FeNi<sub>7</sub>O<sub>8</sub> in Fm-3m, cubic / r2SCAN+U / D<sub>calc</sub> 6.65 g/cm³ / formation energy ΔE<sub>cp</sub> relative to the most competing phases 24 meV atom⁻¹
Zr<sub>4</sub>Sc<sub>8</sub>Cs<sub>3</sub>O<sub>8</sub>N<sub>8</sub> in P321, trigonal / r2SCAN+rVV10 / D<sub>calc</sub> 5.19 g/cm³ / formation energy ΔE<sub>cp</sub> relative to the most competing phases 37 meV atom⁻¹ / atomization energy per atom 6.57 eV per atom / Fermi-level density of states 0.13 per eV per atom
Ga3GeS4 in P3m1 / r2SCAN / D<sub>calc</sub> 3.69 g/cm³ / formation energy ΔE<sub>cp</sub> relative to the most competing phases 190 meV atom⁻¹ / atomization energy per atom 3.54 eV per atom / Fermi-level density of states 0.22 per eV per atom
GaPdNd in Pnma, orthorhombic / r2SCAN / D<sub>calc</sub> 8.50 g/cm³ / formation energy ΔE<sub>cp</sub> relative to the most competing phases -30 meV atom⁻¹ / Fermi-level density of states 0.58 per eV per atom
Hf<sub>7</sub>ThC<sub>8</sub> in Fm-3m, cubic / LDA / D<sub>calc</sub> 12.81 g/cm³ / formation energy ΔE<sub>cp</sub> relative to the most competing phases 132 meV atom⁻¹ / Fermi-level density of states 0.16 per eV per atom
GeF2 in P212121 / r2SCAN+rVV10 / D<sub>calc</sub> 4.02 g/cm³ / formation energy ΔE<sub>cp</sub> relative to the most competing phases 21 meV atom⁻¹ / atomization energy per atom 4.15 eV per atom [measured: density = 3.64 g/cm³ (orthorhombic, 298 K), cohesive energy = 4.19 eV per atom (heats of formation)]
Ta<sub>4</sub>Sb<sub>7</sub>Se<sub>17</sub> in P3, trigonal / r2SCAN+D4 / D<sub>calc</sub> 6.66 g/cm³ / Fermi-level density of states 0.506 per eV per atom
Re<sub>8</sub>Ca<sub>7</sub>O<sub>32</sub> in P-4, tetragonal / r2SCAN / D<sub>calc</sub> 5.98 g/cm³ / formation energy ΔE<sub>cp</sub> relative to the most competing phases 12 meV atom⁻¹ / atomization energy per atom 5.83 eV per atom
Bi<sub>6</sub>Co<sub>5</sub>Zr<sub>6</sub> in Pmm2, orthorhombic / r2SCAN / D<sub>calc</sub> 9.91 g/cm³ / formation energy ΔE<sub>cp</sub> relative to the most competing phases 47 meV atom⁻¹ / atomization energy per atom 4.58 eV per atom / Fermi-level density of states 0.24 per eV per atom
Ru<sub>3</sub>B<sub>2</sub> in P6<sub>3</sub>/mmc, hexagonal / r2SCAN / D<sub>calc</sub> 9.99 g/cm³ / formation energy ΔE<sub>cp</sub> relative to the most competing phases 37 meV atom⁻¹ / atomization energy per atom 6.50 eV per atom / Fermi-level density of states 0.45 per eV per atom
Au<sub>17</sub>Zr<sub>36</sub>BC<sub>18</sub> in P-6m2, hexagonal / r2SCAN / D<sub>calc</sub> 9.37 g/cm³ / atomization energy per atom 6.37 eV per atom / Fermi-level density of states 0.745 per eV per atom
AgCsI<sub>2</sub> in Pcca, orthorhombic / r2SCAN+rVV10 / D<sub>calc</sub> 4.90 g/cm³ / atomization energy per atom 2.75 eV per atom
Pd<sub>14</sub>MnLiS<sub>16</sub> in P1, triclinic / r2SCAN / D<sub>calc</sub> 6.11 g/cm³ / formation energy ΔE<sub>cp</sub> relative to the most competing phases 31 meV atom⁻¹ / atomization energy per atom 3.94 eV per atom
Ba<sub>2</sub>MgB<sub>2</sub>O<sub>6</sub> in R-3m, rhombohedral / r2SCAN+rVV10 / D<sub>calc</sub> 5.13 g/cm³ / formation energy ΔE<sub>cp</sub> relative to the most competing phases -48 meV atom⁻¹ / atomization energy per atom 6.35 eV per atom
Mo<sub>3</sub>CuCaNa<sub>3</sub>O<sub>12</sub> in Ia-3, cubic / r2SCAN / D<sub>calc</sub> 3.94 g/cm³ / formation energy ΔE<sub>cp</sub> relative to the most competing phases 65 meV atom⁻¹ / atomization energy per atom 5.19 eV per atom
VO<sub>2</sub>F·H<sub>2</sub>O in P1, triclinic / r2SCAN+rVV10 / D<sub>calc</sub> 2.84 g/cm³ / formation energy ΔE<sub>cp</sub> relative to the most competing phases 13 meV atom⁻¹ / atomization energy per atom 4.70 eV per atom
CdBe3S4 in P21 / r2SCAN+rVV10 / D<sub>calc</sub> 3.37 g/cm³ / atomization energy per atom 4.25 eV per atom
Zn<sub>4</sub>CdTe<sub>4</sub>S in Imm2, orthorhombic / r2SCAN+rVV10 / D<sub>calc</sub> 5.56 g/cm³ / formation energy ΔE<sub>cp</sub> relative to the most competing phases 28 meV atom⁻¹ / atomization energy per atom 2.71 eV per atom
MgRb<sub>2</sub>Br<sub>4</sub> in I4/mmm, tetragonal / r2SCAN+rVV10 / D<sub>calc</sub> 3.66 g/cm³ / formation energy ΔE<sub>cp</sub> relative to the most competing phases 8 meV atom⁻¹ / atomization energy per atom 3.23 eV per atom
Ac3GeS2 in Pmma / r2SCAN / D<sub>calc</sub> 7.35 g/cm³ / formation energy ΔE<sub>cp</sub> relative to the most competing phases 25 meV atom⁻¹ / atomization energy per atom 5.28 eV per atom / Fermi-level density of states 0.30 per eV per atom
Cd<sub>3</sub>Bi<sub>2</sub>OF<sub>10</sub> in R-3m, rhombohedral / r2SCAN+rVV10 / D<sub>calc</sub> 7.26 g/cm³ / formation energy ΔE<sub>cp</sub> relative to the most competing phases 67 meV atom⁻¹ / atomization energy per atom 3.71 eV per atom
Hf<sub>2</sub>Ti<sub>2</sub>C<sub>3</sub>H in C2/m, monoclinic / r2SCAN / D<sub>calc</sub> 8.92 g/cm³ / atomization energy per atom 6.85 eV per atom / Fermi-level density of states 0.283 per eV per atom
Ag7Au2 in P-31m / r2SCAN / D<sub>calc</sub> 12.24 g/cm³ / formation energy ΔE<sub>cp</sub> relative to the most competing phases 14 meV atom⁻¹ / atomization energy per atom 3.03 eV per atom / Fermi-level density of states 0.26 per eV per atom
Na<sub>4</sub>TeO<sub>5</sub> in P-1, triclinic / r2SCAN / D<sub>calc</sub> 4.10 g/cm³ / formation energy ΔE<sub>cp</sub> relative to the most competing phases -80 meV atom⁻¹ / atomization energy per atom 3.78 eV per atom
LuLaB<sub>2</sub>O<sub>6</sub> in P-1, triclinic / r2SCAN / D<sub>calc</sub> 6.22 g/cm³ / formation energy ΔE<sub>cp</sub> relative to the most competing phases 33 meV atom⁻¹ / atomization energy per atom 7.07 eV per atom
Nb<sub>8</sub>LiO<sub>16</sub> in P-1, triclinic / r2SCANh / D<sub>calc</sub> 5.88 g/cm³ / formation energy ΔE<sub>cp</sub> relative to the most competing phases 56 meV atom⁻¹
Sn<sub>3</sub>Ag<sub>2</sub>PtNa<sub>3</sub> in P-62m, hexagonal, NM calculation / r2SCAN / D<sub>calc</sub> 6.98 g/cm³ / atomization energy per atom 2.98 eV per atom / Fermi-level density of states 0.281 per eV per atom
Ta5S2 in I4/mmm / r2SCAN+rVV10 / D<sub>calc</sub> 13.54 g/cm³ / formation energy ΔE<sub>cp</sub> relative to the most competing phases 36 meV atom⁻¹ / atomization energy per atom 7.44 eV per atom / Fermi-level density of states 0.40 per eV per atom
Ga<sub>2</sub>Ta in Cmcm, orthorhombic / r2SCAN / D<sub>calc</sub> 11.08 g/cm³ / atomization energy per atom 4.78 eV per atom / Fermi-level density of states 0.316 per eV per atom
RuZn<sub>2</sub>La<sub>3</sub>Sr<sub>3</sub>O<sub>12</sub> in Cm, monoclinic / r2SCAN / D<sub>calc</sub> 6.28 g/cm³ / formation energy ΔE<sub>cp</sub> relative to the most competing phases 18 meV atom⁻¹ / atomization energy per atom 5.61 eV per atom
Pb<sub>2</sub>K<sub>2</sub>Te<sub>3</sub> in I2<sub>1</sub>3, cubic / r2SCAN+rVV10 / D<sub>calc</sub> 5.87 g/cm³ / formation energy ΔE<sub>cp</sub> relative to the most competing phases 16 meV atom⁻¹ / atomization energy per atom 3.01 eV per atom
TiSrO<sub>3</sub> in Ima2, orthorhombic / r2SCAN / D<sub>calc</sub> 5.10 g/cm³ / atomization energy per atom 6.45 eV per atom [measured: TiSrO3 (isometric, Pm-3m): density = 5.13 g/cm³ (single crystal)]